Crystal & Theory & Remark & Binding energy (at its deepest site, against the free atom, positive if bound) [eV] \\
\hline
lone rhenium adatom on suspended monolayer 1H-MoSe2 with a molybdenum monovacancy & RPBE on r²SCAN+rVV10 geometries & the same calculation in r2SCAN+rVV10 missed its lab check; a second code binds it more weakly & 10.87 \\